Simulation summary

Compound & Space group & Case & Method & Remark & Result \\
\hline
GaB₂As₃ & Imm2 & +1% (001) biaxial strain & revPBE & - & volume 17.6 Å3/atom \\
H₂TaNbO₆ & R32 & - & GGA-PBE & - & theoretical minimum direct band gap 2.537 eV \\
CuAu-I-type GaSb₀.₅As₀.₅ & - & +0.8% (110) biaxial strain & MACE-MPA-0 (machine-learned potential) & - & energy difference ΔE with respect to the unstrained lattice 0.750 meV/atom; avg. in-plane stress (+ = tension) 0.553 GPa \\
SrSe₂ & I4/mmm & - & PBE+D3 & - & theoretical bandgap 0.57 eV \\
Al₂InGaS₆ & R3 & - & LDA & - & reciprocal of the direction-averaged inverse hole effective mass 0.621 m0 \\
Sr2NiTeO6 & I4/m & - & LDA (VWN) & not the ground state & maximum local spin moment 1.524 Bohr magnetons \\
SnMgO2 & - & sheet & HSE06@PBE & doubtful & electron affinity χ 1.13 eV \\
NiAuAg₆In₄ & Cm & +1% (010) biaxial strain & r²SCAN & - & first-shell In bond distance (max.) 3.277 Å; out-of-plane strain normal to (010) -1.074 % \\
BiSbSe₂Te & - & two-dimensional (2D) nanosheet & GGA-PBE & - & theoretical bandgap 0.83 eV \\
GeSSe & C2 & - & HSE03 & - & theoretical bandgap 2.15 eV \\
NiCo₃Si₈ & Cmmm & -1.6% (010) biaxial strain & GGA-PBE & - & first-shell Co bond distance (max.) 2.320 Å; out-of-plane strain normal to (010) 2.058 % \\
HgZn₇S₆Te₂ & P3m1 & - & optB88-vdW & - & volume 23.6 Å3/atom \\